DFT results

Crystal  Symmetry  System  Theory  Remark  Result  measured
wurtzite ZnTe  P63mc  (11-20) surface, 4.3 Å film  GGA-PBEsol  -  VBM depth below vacuum 5.62 eV  ZnTe (cubic): ionisation energy = 5.76 eV (298 K, photoelectric threshold)
Na2Se  -  (110) surface slab, ~10 Å thick  GGA-PBE  -  electron affinity (EA) 2.59 eV  -
ZrMoN2  P-6m2  -  r²SCAN  -  average DOS within approximately ±0.4 eV of the Fermi level 0.416 states/eV per atom  -
B2 RuAl  -  -  GGA-PBE  doubtful: it includes the strain energy of another functional's geometry  formation energy -0.64 eV atom⁻¹  formation enthalpy = -120 kJ/mol
GaAl2P3  P3m1  Cd replacing Ga, 1 out of 4  LDA  -  substitutional energy 1.54 eV  -
Tl2CdGeTe4  I-42m  (100) surface, 12.5 Å film  r²SCAN  -  surface energy per unit area 0.18 J/m^2  -
PtPdSi(100) slab  I-4m2  4.1-Å-thick slab  PW91  doubtful: it includes the strain energy of another functional's geometry  surface energy per unit area 1.36 J/m^2  -
KSr2AsI2(11-20) slab  P-6m2  4.5-Å-thick slab  HSE06@PBE  -  computed VBM–CBM gap 1.82 eV  -
permingeatite (Cu3SbSe4)  -  (100) slab, 11.5-Å-thick slab  GGA-PBE  -  average DOS within approximately ±0.2 eV of the Fermi level 0.512 states/eV per atom  -
ErP  Fm-3m  -  CHGNet 0.3.0 (machine-learned potential)  not the ground state  average volume per atom 22.1 Å^3/atom  -
CuPt-ordered Ga2AsSb  R3m  -  GGA-PBE  doubtful  average DOS within approximately ±0.2 eV of the Fermi level 0.018 states/eV per atom  -
ordered AlAs0.5P0.5  P-4m2  neutral As vacancy, 32 atoms/cell  LAK  -  computed E_gap (HOMO-LUMO) 0.404 eV  -
CoAuCuIn  F-43m  -  LDA  -  length of lattice vector a 6.081 Å; crystallographic density D_x 12.83 g/cm^3; mean NN distance 2.633 Å; shortest interatomic distance 2.633 Å  -
InGaZnO4(11-20) slab  R3m  8.4-Å-thick slab  r²SCAN  doubtful: the cell's symmetry or starting geometry may have kept it from a lower structure  surface energy per unit area 1.25 J/m^2  -
rocksalt CdO  -  -  GGA-PBE  -  G_VRH 44.83 GPa; Hill Young's modulus E_H 120.3 GPa; elastic stiffness coefficient c11 183.6 GPa; elastic stiffness coefficient c12 97.85 GPa; elastic stiffness coefficient c44 46.21 GPa; ν_VRH 0.341  -
FeOCl-type ZrNBr  -  neutral Br vacancy, 24 atoms/cell  r2SCAN+D3(BJ)  doubtful: the moment doesn't fit the electron count, so bands are partly filled on this k-mesh  net spin magnetization integrated over the cell 0.778 μ_B; maximum atom-resolved spin moment 0.112 μ_B  -